[PET-OMAD-S (machine-learned potential)] Ba2TiZrO6 (space group P4/mmm): volume per atom = 14 Å³ per atom
[PET-OMat-S (machine-learned potential)] TiCr2Ge6 (space group C222), -3% biaxial strain in the (001) plane: volume per atom = 14 Å³ per atom